First-principles data

oxygen vacancy in 1:2:4 amorphous Ga-Sn-Zn oxide (Ga:Sn:Zn cation ratio), averaged over sites
functional: HSE
remark: a learned potential made the glass; probably too shallow; leaves out levels buried in the valence band, so may be too shallow; some of its traps are shallow in r2SCAN, and may ionise in a larger cell
filled KS defect level referenced to the conduction-band minimum, charge 0: -1.32 eV